Q: What does HSE give for Na$_{2}$SiN$_{2}$ (P4$_{2}$/mcm)?
A: The calculated min. direct gap is 3.19 eV, the ρ is 2.66 g cm⁻³ and the ΔE vs. competing phases is 204 meV atom⁻¹.